DFT results

r2SCAN meta-GGA run on LiOsAs (space group P4/nmm) finished: magnetization M = 0.0 μB per atom
r2SCAN+U run on LiFe2VO6 (space group R3) finished: magnetization M = 0.0 μB per atom
r2SCAN meta-GGA run on weissbergite (thallium antimony sulfide) finished: magnetization M = 0.0 μB per atom
r2SCAN+D3 run on SbOCl5 (space group R3) finished: magnetization M = 0.0 μB per atom
r2SCAN meta-GGA run on Hf9Ni4Ge (space group P63/mmc) finished: magnetization M = 0.0 μB per atom
r2SCAN meta-GGA run on NbNiIr (space group Imm2) finished: magnetization M = 0.0 μB per atom
r2SCAN meta-GGA run on FeZn (space group P4/mmm) finished: magnetization M = 1.3 μB per atom
r2SCAN meta-GGA run on AlHTe (space group P213) finished: magnetization M = 0.0 μB per atom
r2SCAN meta-GGA run on Hf2Al3C4 (space group P3m1) finished: magnetization M = 0.0 μB per atom
HSE06 hybrid DFT run on Ba2ZnF6 (space group I4/mmm) finished: magnetization M = 0.0 μB per atom
r2SCAN+rVV10 run on NdTcB2O8 (space group P1) (remark: 4f moments left out) finished: magnetization M = 0.0 μB per atom
r2SCAN+rVV10 run on KSi2N3 (space group Cmc21) finished: magnetization M = 0.0 μB per atom
r2SCAN meta-GGA run on TiFe3Co8Al4 (space group P4/mmm) finished: magnetization M = 1.0 μB per atom
r2SCAN meta-GGA run on Li8O(BO3)2 (space group C2/c) finished: magnetization M = 0.0 μB per atom
r2SCAN meta-GGA run on RbTaAs2 (space group R-3m) finished: magnetization M = 0.0 μB per atom
GGA-PBE run on MgGa4 (space group Cmmm) finished: magnetization M = 0.0 μB per atom
vdW-DF-cx run on MgPdBr6 (space group R3) finished: magnetization M = 0.0 μB per atom
r2SCAN+U run on Na3Cr3TiO8 (space group R-3m) finished: magnetization M = 0.0 μB per atom
r2SCAN meta-GGA run on Ti2TaC2 (space group C2/m) finished: magnetization M = 0.0 μB per atom
r2SCAN meta-GGA run on CoB2 (space group Pnma) finished: magnetization M = 0.3 μB per atom
GGA-PBE run on CrMoCl6 (space group Fdd2) finished: magnetization M = 0.8 μB per atom
r2SCAN meta-GGA run on LuTiO3 (space group Pnma) finished: magnetization M = 0.2 μB per atom
r2SCAN meta-GGA run on Li7MoTc5O24 (space group Pmn21) finished: magnetization M = 0.0 μB per atom
r2SCAN meta-GGA run on RbNaTa2O6 (space group P4/mmm) finished: magnetization M = 0.0 μB per atom
r2SCAN meta-GGA run on Ba2HfSnO6 (space group Fm-3m) finished: magnetization M = 0.0 μB per atom
r2SCAN meta-GGA run on RbK2Fe2S4 (space group Cmcm) finished: magnetization M = 0.0 μB per atom
r2SCAN+rVV10 run on Sr2ZnO2Br2 (space group I4/mmm) finished: magnetization M = 0.0 μB per atom
GGA-PBEsol run on Ba4Cu2S3 (space group P-3m1) finished: magnetization M = 0.0 μB per atom
HSEsol run on LiSn2Cl5 (space group P1) finished: magnetization M = 0.0 μB per atom
HSEsol run on MgTiS2Cl2 (space group P-3m1) finished: magnetization M = 0.0 μB per atom
HSE06 hybrid DFT run on Sr2PtTiO6 (space group I4/m) finished: magnetization M = 0.0 μB per atom
optB86b-vdW run on BaBi4Te4Se3 (space group P-3m1) finished: magnetization M = 0.0 μB per atom